## non-crystalline In-Ga oxide of metal composition In:Ga = 3:1, O atom (of a hydroxyl; neighbours Ga at 2.05 Å (which has 6 O), In at 2.15 Å (6 O); H at 0.973 Å; 0.97 Å from the defect) at interstitial H (charge +1; as a hydroxyl; nearest metals Ga at 2.2 Å, In at 2.6 Å, In at 3.0 Å, Ga at 3.1 Å and In at 3.2 Å)
LAK ΔSCF on r2SCAN geometries results
remark: a learned potential made the glass; without the cell's charged background, about 0.2 eV higher per unit of positive charge
O 1s core-level binding energy shift relative to the O average in the defect-free film: 1.59 eV